Pd substituting for Ni (site 3 of 3) in MoNi5 (Cmmm) (1 in 30) was studied in DFT-PBEsol, where its substitutional energy equals 0.14 eV. Zn_Mg in CMgSc₂Sn (P2/m) (1 of 6 replaced) was studied in DFT-PBEsol, where its substitutional energy equals 0.58 eV. Mn substituting for Nb in NbRu2Al (Fm-3m) (1 in 8) was studied in rVV10, where its substitutional energy equals 0.96 eV. Sc_Ti in ordered inverse spinel dizinc titanate (1 of 4 replaced) was studied in vdW-DF2 (remark: doubtful: it includes the strain energy of another functional's geometry), where its substitutional energy equals 1.06 eV. Within PET-OMat-S (machine-learned potential), Te substituting for S (site 1 of 2) in Sc8P3S4O (R-3m) (1 in 8) is found to have a substitutional energy of 1.50 eV. Li_Au (7-fold site) in Au₃Sb₂Sn₂ (C2/m) (1 of 12 replaced) was studied in PET-OMAD-S (machine-learned potential), where its substitutional energy equals -0.26 eV. Within DFT-r2SCAN, Bi substituting for Te (site 2 of 3) in Pb6SSe2Te3 (P1) (1 in 6) (remark: doubtful: it includes the strain energy of another functional's geometry) is found to have a substitutional energy of 1.73 eV. Co substituting for Ni in Ca3PtPd2Ni6 (C2/m) (1 in 18) was studied in DFT-r2SCAN, where its substitutional energy equals 0.36 eV. Within DFT-PBEsol, Sn_Co in Heusler Co₂FeGe (Fm-3m) (1 of 16 replaced) is found to have a substitutional energy of 3.44 eV. Within rev-vdW-DF2, Cd substituting for Mg in MgLa2Ir3Ge4 (P-4m2) (1 in 4) (remark: doubtful: it includes the strain energy of another functional's geometry) is found to have a substitutional energy of 0.45 eV. Within DFT-HSE06, Ni substituting for Al (6-fold site) in Al2SiO5 (Pnnm) (1 in 8) is found to have a substitutional energy of 5.29 eV. Sb substituting for Ta in L12 TaCo3 (Pm-3m) (1 in 8) was studied in DFT-HSE06, where its substitutional energy equals 1.16 eV.